With r²SCAN+rVV10, we obtain for Cs2SiOSe2 (C2/m, monoclinic) a mean Bader charge (Cs) of 0.81 e, a mean Bader charge (Si) of 2.81 e, a mean Bader charge (O) of -1.69 e and a mean Bader charge (Se) of -1.37 e.
Calculations on Ce2Co4GeP3 (P-4m2, tetragonal) with r²SCAN yield a mean Bader charge (Ce) of 1.52 e, a mean Bader charge (Co) of -0.13 e, a mean Bader charge (Ge) of -0.04 e and a mean Bader charge (P) of -0.83 e.
Calculations on MgTaNi14 (P4/mmm, tetragonal) with r²SCAN yield a mean Bader charge (Mg) of 1.60 e, a mean Bader charge (Ta) of 1.29 e and a mean Bader charge (Ni) of -0.21 e.
Calculations on Bi2InO5 (Pnma, orthorhombic) with r²SCAN yield a mean Bader charge (Bi) of 2.08 e, a mean Bader charge (In) of 1.94 e and a mean Bader charge (O) of -1.22 e.
Calculations on Ba3Ga4Sn4 (Immm, orthorhombic) with r²SCAN yield a mean Bader charge (Ba) of 1.24 e, a mean Bader charge (Ga) of -0.37 e and a mean Bader charge (Sn) of -0.56 e.
Calculations on LaAg3S3 (R-3, rhombohedral) with r²SCAN yield a mean Bader charge (Ag) of 0.38 e, a mean Bader charge (La) of 1.88 e and a mean Bader charge (S) of -1.00 e.
With r²SCAN+U, we obtain for MnSnMoO6 (P42nm, tetragonal) a mean Bader charge (Mn) of 1.89 e, a mean Bader charge (Sn) of 2.61 e, a mean Bader charge (Mo) of 2.72 e and a mean Bader charge (O) of -1.20 e.
With r²SCAN, we obtain for LaAl3Ge3 (R-3, rhombohedral) a mean Bader charge (La) of 1.57 e, a mean Bader charge (Al) of 1.72 e and a mean Bader charge (Ge) of -2.24 e.
Calculations on ScZnGa2 (P4/mmm, tetragonal) with r²SCAN yield a mean Bader charge (Sc) of 1.41 e, a mean Bader charge (Zn) of -0.30 e and a mean Bader charge (Ga) of -0.56 e.
Calculations on BaRh2Sn2 (I4/mmm) with r²SCAN yield a mean Bader charge (Ba) of 1.29 e, a mean Bader charge (Rh) of -0.71 e and a mean Bader charge (Sn) of 0.07 e.
With r²SCAN, we obtain for FeMo3S4 (P-1, triclinic) a mean Bader charge (Fe) of 1.02 e, a mean Bader charge (Mo) of 0.96 e and a mean Bader charge (S) of -0.97 e.
With r²SCAN, we obtain for MoMnNi2P4 (Pmm2, orthorhombic) a mean Bader charge (Mo) of 0.91 e, a mean Bader charge (Mn) of 0.76 e, a mean Bader charge (Ni) of 0.22 e and a mean Bader charge (P) of -0.53 e.
Calculations on RbNaHfS3 (C2/c) with r²SCAN+rVV10 yield a mean Bader charge (Rb) of 0.83 e, a mean Bader charge (Na) of 0.86 e, a mean Bader charge (Hf) of 2.18 e and a mean Bader charge (S) of -1.29 e.
With r²SCAN, we obtain for CaAu2Zn2Ga2 (R-3m, rhombohedral) a mean Bader charge (Ca) of 1.43 e, a mean Bader charge (Au) of -1.29 e, a mean Bader charge (Zn) of 0.40 e and a mean Bader charge (Ga) of 0.18 e.
With r²SCAN, we obtain for LaScGe (P4/nmm, tetragonal) a mean Bader charge (La) of 1.13 e, a mean Bader charge (Sc) of 1.22 e and a mean Bader charge (Ge) of -2.35 e.
With r²SCAN, we obtain for SrRh2Al5 (Immm, orthorhombic) a mean Bader charge (Sr) of 1.36 e, a mean Bader charge (Rh) of -3.97 e and a mean Bader charge (Al) of 1.32 e.